crystal & system & method & remark & result \\
\hline
melt-quenched amorphous InGaZnO$_{4}$ (quench rate 270 K/ps) & O atom (bonded to 1 In and 2 Zn at 1.91 to 2.07 Å), pristine, quenched model 4 & r2SCAN with semicore states & such values missed their lab check; a learned potential made the glass & ¹⁷O quadrupolar coupling constant C_Q 4.59 MHz \\
amorphous 3:1:1 indium-gallium-zinc oxide & O atom (bonded to 1 In, 1 Ga and 2 Zn; 3.22 Å from the defect) at an O vacancy (charge +2; the missing O was bonded to 2 In, 1 Ga and 1 Zn; nearest metals Zn at 2.1 Å, In at 2.4 Å, Ga at 2.5 Å, In at 2.7 Å and Zn at 3.3 Å) & HSE06 on r2SCAN geometries & such values missed their lab check; a learned potential made the glass; includes a lasting rearrangement of the glass & ¹⁷O quadrupolar coupling constant C_Q -1.13 MHz \\
amorphous 3:1:2 indium-gallium-zinc oxide & O atom (bonded to 3 In and 1 Zn; 3.72 Å from the defect) at interstitial H (charge +1; as a hydroxyl; nearest metals Zn at 2.4 Å, In at 2.5 Å, In at 2.7 Å, Ga at 3.0 Å and In at 3.0 Å) & r2SCAN & such values missed their lab check; a learned potential made the glass; the sign means little, as η is near 1 & ¹⁷O quadrupolar coupling constant C_Q -2.63 MHz; quadrupole asymmetry parameter η 0.96 \\
amorphous In-Ga-Zn oxide (In:Ga:Zn = 4:2:3) & O atom (bonded to 2 In and 1 Ga; 2.67 Å from the defect) at interstitial H (charge -1; as H on metal; nearest metals Ga at 1.6 Å, Zn at 2.0 Å, In at 2.7 Å, Zn at 3.0 Å and Zn at 3.3 Å) & r2SCAN & such values missed their lab check; a learned potential made the glass; usually not the lowest form at this charge & ¹⁷O quadrupolar coupling constant C_Q 5.22 MHz; quadrupole asymmetry parameter η 0.27 \\
amorphous 1:3:2 indium-gallium-zinc oxide & O atom (bonded to 1 In, 2 Ga and 1 Zn; 3.82 Å from the defect) at interstitial H (charge +1; as a hydroxyl; nearest metals Ga at 2.4 Å, Zn at 2.6 Å, In at 2.6 Å, Ga at 2.7 Å and Zn at 2.9 Å) & LAK on r2SCAN geometries & such values missed their lab check; a learned potential made the glass & ¹⁷O quadrupolar coupling constant C_Q -1.90 MHz \\
amorphous 1:4:1 indium-gallium-zinc oxide & O atom (bonded to 1 In and 2 Ga at 1.86 to 2.06 Å), pristine, quenched model 2 & HSE06 on r2SCAN geometries & such values missed their lab check; a learned potential made the glass & ¹⁷O quadrupolar coupling constant C_Q 5.98 MHz \\
amorphous In-Ga-Zn oxide (In:Ga:Zn = 2:2:1) & O atom (bonded to 1 In and 2 Ga; 1.61 Å from the defect) at interstitial H (charge +1; as a hydroxyl; nearest metals Ga at 2.3 Å, Ga at 2.5 Å, Ga at 2.6 Å, In at 2.7 Å and In at 3.5 Å) & r2SCAN & such values missed their lab check; a learned potential made the glass; includes a lasting rearrangement of the glass; the sign means little, as η is near 1 & ¹⁷O quadrupolar coupling constant C_Q 3.11 MHz; quadrupole asymmetry parameter η 0.91 \\
amorphous 2:1:1 indium-gallium-zinc oxide & O atom (bonded to 1 In, 1 Ga and 1 Zn; 2.51 Å from the defect) at interstitial H (charge -1; as a hydroxyl; nearest metals Zn at 2.3 Å, In at 2.6 Å, In at 2.7 Å, In at 3.0 Å and In at 3.0 Å) & HSE06 on r2SCAN geometries & such values missed their lab check; a learned potential made the glass; it may ionize in a larger cell; metals trap two of the electrons, and in HSE06 such forms are almost never as stable as charge +1 & ¹⁷O quadrupolar coupling constant C_Q 4.85 MHz \\
amorphous 10:1:1 indium-gallium-zinc oxide & O atom (bonded to 3 In and 1 Zn; 3.24 Å from the defect) at an O vacancy holding one H (charge -1; as H on metal; the missing O was bonded to 4 In; nearest metals In at 2.2 Å, In at 2.4 Å, In at 2.5 Å, In at 2.6 Å and In at 2.6 Å) & r2SCAN & such values missed their lab check; a learned potential made the glass; it may ionize in a larger cell; metals trap two of the electrons, and in HSE06 such forms are almost never as stable as charge +1; the sign means little, as η is near 1 & ¹⁷O quadrupolar coupling constant C_Q 2.14 MHz; quadrupole asymmetry parameter η 0.97 \\
amorphous 4:1:1 indium-gallium-zinc oxide & O atom (bonded to 2 In and 2 Zn; 2.83 Å from the defect) at interstitial H (charge -1; as H on metal; nearest metals Zn at 1.7 Å, Ga at 1.7 Å, Zn at 2.3 Å, Zn at 2.7 Å and Ga at 3.1 Å) & HSE06 on r2SCAN geometries & such values missed their lab check; a learned potential made the glass; usually not the lowest form at this charge & ¹⁷O quadrupolar coupling constant C_Q -2.10 MHz \\
amorphous 5:1:3 indium-gallium-zinc oxide & O atom (bonded to 4 In at 2.10 to 2.37 Å), pristine, quenched model 3 & r2SCAN with semicore states & such values missed their lab check; a learned potential made the glass & ¹⁷O quadrupolar coupling constant C_Q 0.67 MHz \\
non-crystalline In-Zn oxide of metal composition In:Zn = 1:3 & O atom (bonded to 2 In and 2 Zn at 1.93 to 2.16 Å), pristine, quenched model 2 & HSE06 on r2SCAN geometries & such values missed their lab check; a learned potential made the glass & ¹⁷O quadrupolar coupling constant C_Q -1.53 MHz \\